DFT results

Q: What does r2SCAN+rVV10 give for InAl2P3 (space group Imm2) (gap: HSE06, wavelength: 589, thickness: 500)?
A: The theoretical Kane energy E_P of the lowest direct interband transition is 0.01 eV.

Task: estimate the r2SCAN+rVV10 result for ZrSn (space group F-43m).
Answer: theoretical Kane energy E_P of the lowest direct interband transition 0.00 eV

Task: estimate the r²SCAN result for antimony selenobromide (SbSeBr) (space group Pnma).
Answer: theoretical Kane energy E_P of the lowest direct interband transition 0.28 eV

Q: What does r²SCAN give for Ba3MoO6 (space group Fm-3m) (gap: HSE06, wavelength: 589, thickness: 500)?
A: The theoretical Kane energy E_P of the lowest direct interband transition is 0.00 eV.

Q: What does r2SCAN+rVV10 give for RbNbS3 (space group Cmc2_1) (gap: HSE06, wavelength: 780, thickness: 500)?
A: The theoretical Kane energy E_P of the lowest direct interband transition is 0.00 eV.

Q: What does r2SCAN+rVV10 give for calcium hydride fluoride (CaHF) (space group Pnma) (gap: HSE06, wavelength: 589, thickness: 500)?
A: The theoretical Kane energy E_P of the lowest direct interband transition is 0.66 eV.

Q: What does r2SCAN+rVV10 give for K2Na2SrP2 (space group R-3m)?
A: The theoretical Kane energy E_P of the lowest direct interband transition is 3.56 eV.

Task: estimate the r2SCAN+rVV10 result for Rb3Ag3As2 (space group R-3m).
Answer: theoretical Kane energy E_P of the lowest direct interband transition 3.44 eV and theoretical absorption onset relative to the band gap 0.03 eV

Task: estimate the r²SCAN result for Ca3Sn12(BO3)10 (space group P-1).
Answer: theoretical Kane energy E_P of the lowest direct interband transition 0.00 eV

Task: estimate the r2SCAN+rVV10 result for ordered K1.5Na0.5AuAs (space group P2_1/m) (gap: HSE06, wavelength: 1550, thickness: 500).
Answer: theoretical Kane energy E_P of the lowest direct interband transition 0.00 eV

Q: What does r²SCAN give for SrCuScSe3 (space group Cmcm)?
A: The theoretical Kane energy E_P of the lowest direct interband transition is 0.03 eV.

Task: estimate the r2SCAN+rVV10 result for Be(OH)F (space group Pna2_1) (gap: G0W0, wavelength: 157, thickness: 500).
Answer: theoretical Kane energy E_P of the lowest direct interband transition 1.60 eV

Task: estimate the r2SCAN+D4 result for (PCl4)(SeCl5) (space group P4/nmm).
Answer: theoretical Kane energy E_P of the lowest direct interband transition 0.00 eV

Task: estimate the r2SCAN+rVV10 result for hexagonal sodium antimonide (space group P6_3/mmc).
Answer: theoretical Kane energy E_P of the lowest direct interband transition 4.83 eV and theoretical absorption onset relative to the band gap 0.09 eV

Task: estimate the PBE result for Sr2NbN3 (space group Cmc2_1) (gap: HSE06, wavelength: 589, thickness: 500).
Answer: theoretical Kane energy E_P of the lowest direct interband transition 0.04 eV

Task: estimate the r2SCAN+rVV10 result for cubic CsGeBr3 (space group Pm-3m).
Answer: theoretical Kane energy E_P of the lowest direct interband transition 11.25 eV and theoretical absorption onset relative to the band gap 0.08 eV

Task: estimate the r2SCAN+rVV10 result for LiSbO2 (space group C2/c).
Answer: theoretical Kane energy E_P of the lowest direct interband transition 0.61 eV

Q: What does r²SCAN give for Ca2C3 (space group C2/m)?
A: The theoretical Kane energy E_P of the lowest direct interband transition is 1.91 eV.

Task: estimate the r²SCAN result for MgBe2P2 (space group P-3m1).
Answer: theoretical Kane energy E_P of the lowest direct interband transition 0.00 eV

Task: estimate the r2SCAN+rVV10 result for BaBeS2 (space group I-4m2).
Answer: theoretical Kane energy E_P of the lowest direct interband transition 1.45 eV

Task: estimate the r²SCAN result for SbIF2 (space group Amm2).
Answer: theoretical Kane energy E_P of the lowest direct interband transition 9.96 eV

Task: estimate the r2SCAN+rVV10 result for sodium tetrathiovanadate (Na3VS4) (space group I-43m).
Answer: theoretical Kane energy E_P of the lowest direct interband transition 0.91 eV

Task: estimate the r²SCAN result for BaGa2AsH2 (space group Cm).
Answer: theoretical Kane energy E_P of the lowest direct interband transition 5.77 eV and theoretical absorption onset relative to the band gap 0.05 eV

Q: What does r²SCAN give for Cs3Au3Sb2 (space group R-3m)?
A: The theoretical Kane energy E_P of the lowest direct interband transition is 0.95 eV.